Computed values

* pristine Ru(0001), band of the antisymmetric W-C stretch of C bonded to O and W (one mode per cell) at the reacting site before the step W(CO)5* → W(CO)4* + CO* (earlier: W(CO)6 dissociates at its bond to CO), 1.0 nm² cell: r²SCAN+rVV10 (remark: not checked against measurements) infrared intensity per cell for polarization perpendicular to the surface 0.2 km/mol
* amorphous HfO2 with 6.7 OH/nm², band of the O-H stretch of OH bonded to Hf and Mo (one mode per cell) at the reacting site after the step O-H* + MoO2Cl2 → O-MoO2Cl* + HCl, 1.2 nm² cell: DFT-PBEsol (remark: not checked against measurements; one small patch, and a learned potential made the glass; the product may have lower forms) infrared intensity per cell for polarization perpendicular to the surface 3.3 km/mol
* bare Ir(111), band of the Ir-H stretch of IrH bonded to 9 Ir and Si (one mode per cell) at the reacting site before the step SiH2Cl* → SiH2* + Cl* (earlier: SiH2Cl2 dissociates at its bond to Cl), 1.0 nm² cell: r²SCAN+rVV10 (remark: not checked against measurements; one H had left the Si atom beforehand, which the equation doesn't show) infrared intensity per cell for polarization perpendicular to the surface 0.7 km/mol
* otherwise H-terminated Si(110), band of the antisymmetric C-H stretch of CH3 bonded to Si (2 modes per cell) at the reacting site after the step Ga(CH3)3(g) → Ga(CH3)2* + CH3* (at two bonded surface atoms (bare Si and bare Si)), 1.3 nm² cell: DFT-PBEsol (remark: not checked against measurements; the product may have lower forms; rough, from few k-points) IR band intensity per simulation cell (sum over both field directions parallel to the surface) 0.5 km/mol
* (10-10) surface of AlN with one NH2 group bonded to each outermost aluminum and one hydrogen atom to each outermost nitrogen, band of the Mo-O stretch of O bonded to Mo (mixed with the bend of NH bonded to Al and Mo; the higher in wavenumber of 2 such; one mode per cell) at the reacting site after the step N-H* + MoO2Cl2 → N-MoO2Cl* + HCl, 0.9 nm² cell: r²SCAN+rVV10 (remark: not checked against measurements; the product may have lower forms) infrared intensity per cell for polarization perpendicular to the surface 3.0 km/mol
* OH/NH-terminated β-Si3N4(0001) (6.0 OH nm⁻², 6.0 NH nm⁻²), band of the antisymmetric Si-C stretch of CH3 bonded to Si (mixed with the rock of CH3 bonded to Si; one mode per cell) at the reacting site after the step O-H* + SiMe3(NMe2) → O-SiMe3* + HNMe2, 1.5 nm² cell: rev-vdW-DF2 (remark: not checked against measurements; the product may have lower forms) infrared intensity per cell for polarization perpendicular to the surface 0.1 km/mol
* α-cristobalite SiO2(101) with 4.9 single silanols per nm², band of the O-H stretch of weakly hydrogen-bonded OH bonded to Si (the higher in wavenumber of 2 such; 2 modes per cell) at the reacting site before the step O-H* + GaMe3 → O-GaMe2* + CH4, 1.6 nm² cell: DFT-PBEsol (remark: not checked against measurements) infrared intensity per cell for polarization perpendicular to the surface 3.4 km/mol
* pristine Al(111), band of the symmetric Mo-O stretch of O bonded to Al and Mo (one mode per cell) at the reacting site after the step MoO2Cl2 → MoO2Cl* + Cl*, 1.1 nm² cell: r²SCAN+rVV10 (remark: not checked against measurements; this method's intensities are noisy here, and weak ones by twofold or more; the product may have lower forms) infrared intensity per cell for polarization perpendicular to the surface 1.1 km/mol
* amorphous InGaZnO4 with 6.9 OH per nm², band of the bend of OH bonded to In and Zr (the 3rd highest in wavenumber of 3 such; one mode per cell) at the reacting site after the step O-ZrCl3* + H2O → O-ZrCl2(OH)* + HCl (earlier: ZrCl4 binds at O-H and loses Cl as HCl), 1.2 nm² cell: r²SCAN+rVV10 (remark: not checked against measurements; one small patch, and a learned potential made the glass; other bonds also changed, which the equation doesn't show; the product may have lower forms) infrared intensity per cell for polarization perpendicular to the surface 8.7 km/mol
* hydroxylated α-Al2O3(0001) with a bridging OH density of 15.3 nm⁻², band of the bend of OH bonded to three Al (the lower in wavenumber of 2 such; one mode per cell) at the reacting site after the step O-SiMe3* + Al2Me6 → O-Al2Me5* + SiMe4 (earlier: SiMe3(NMe2) binds at O-H and loses NMe2 as HNMe2), 1.4 nm² cell: rev-vdW-DF2 (remark: not checked against measurements; the product may have lower forms; less sure, as it couples to atoms that were held) infrared intensity per cell for polarization perpendicular to the surface 20 km/mol
* hydroxylated h-La2O3(0001) (10.0 OH nm⁻²), band of the bend of OH bonded to three La (mixed with the antisymmetric La-O stretch of O bonded to Hf and three La; skeletal bend at La bonded to eight O; the 4th highest in wavenumber of 4 such; one mode per cell) at the reacting site before the step O-H* + O-HfCl3* → (O)2HfCl2* + HCl (earlier: HfCl4 binds at O-H and loses Cl as HCl), 1.2 nm² cell: rev-vdW-DF2 (remark: not checked against measurements; one of several forms of this termination; less sure, as it couples to atoms that were held) infrared intensity per cell for polarization perpendicular to the surface 0.4 km/mol
* bare beta-Ga2O3 (010), band of the antisymmetric C-H stretch of CH3 bonded to N (mixed with the C-H stretch of CH3 bonded to Si; the lower in wavenumber of 2 such; 2 modes per cell) at the reacting site after the step SiMe3(NMe2) → SiMe3* + NMe2*, 1.4 nm² cell: rev-vdW-DF2 (remark: not checked against measurements; the product may have lower forms) infrared intensity per cell for polarization perpendicular to the surface 18 km/mol